Q: What does HSE06 give for the N$_\text{O}$ defect in ordered Hf$_{0.5}$Zr$_{0.5}$O$_2$ (space group P2$_1$) (ordered alloy structure, 2a position with a local environment of 2 Zr, 1 Hf and 1 O, site–neighbour distances averaging 2.21 Å)?
A: The distance from the N atom to its nearest neighbour, O (charge +2) is 1.38 Å, the displacement of the N atom from the lattice site (charge +2) is 1.01 Å, the distance from the N atom to its nearest neighbour, O (charge +1) is 1.52 Å, the displacement of the N atom from the lattice site (charge +1) is 0.40 Å, the distance from the N atom to its nearest neighbour, Zr (charge 0) is 2.11 Å and the displacement of the N atom from the lattice site (charge 0) is 0.03 Å.

Q: What does DD-RSH-CAM give for N on O's site in monoclinic HfO2 (space group P21/c) (on the 4e site with 3 Hf + 1 O neighbours at a mean 2.19 Å)?
A: The distance from the N atom to its nearest neighbour, O (charge +5) is 1.23 Å, the displacement of the N atom from the lattice site (charge +5) is 1.17 Å, the distance from the N atom to its nearest neighbour, O (charge +4) is 1.30 Å, the displacement of the N atom from the lattice site (charge +4) is 1.05 Å, the distance from the N atom to its nearest neighbour, O (charge +3) is 1.24 Å and the displacement of the N atom from the lattice site (charge +3) is 0.93 Å.

Q: What does DD-RSH-CAM give for the N$_\text{O}$ defect in α-beryllium oxide?
A: The distance from the N atom to its nearest neighbour, O (charge +5) is 1.38 Å, the displacement of the N atom from the lattice site (charge +5) is 1.70 Å, the distance from the N atom to its nearest neighbour, O (charge +4) is 1.29 Å, the displacement of the N atom from the lattice site (charge +4) is 1.64 Å, the distance from the N atom to its nearest neighbour, O (charge +3) is 1.25 Å and the displacement of the N atom from the lattice site (charge +3) is 1.32 Å.